First-principles data

PBEsol predicts that the Sr2PdAuIn4 (010) surface (Amm2) (6.8 Å film) has a density of states within about 0.2 eV of the Fermi level of 0.618 states/eV per atom.
SCAN+rVV10 gives Bi substituting for Ge in LaRh6Ge3As (P-6m2) (1 in 9) (remark: doubtful: it includes the strain energy of another functional's geometry) a substitution energy of 2.15 eV.